Calculations on Y3Cu2Ga (space group P-3m1, No. 164) with DFT (r2SCAN) yield a C_abs/V of a small sphere in water (400–700 nm) of 18 μm²/μm³ and a C_abs/V of a small sphere in water (700–1350 nm) of 8.4 μm²/μm³. With DFT (r2SCAN), we obtain for Sr3Pd2Au2Sn4 (space group Immm, No. 71) a C_abs/V of a small sphere in water (400–700 nm) of 26 μm²/μm³ and a C_abs/V of a small sphere in water (700–1350 nm) of 9.5 μm²/μm³. With DFT (r2SCAN), we obtain for Sc2RuGa3 (space group R-3m, No. 166) a C_abs/V of a small sphere in water (400–700 nm) of 17 μm²/μm³ and a C_abs/V of a small sphere in water (700–1350 nm) of 6.1 μm²/μm³. Calculations on LaInGa (space group P3m1) with DFT (r2SCAN) yield a C_abs/V of a small sphere in water (400–700 nm) of 14 μm²/μm³ and a C_abs/V of a small sphere in water (700–1350 nm) of 6.0 μm²/μm³.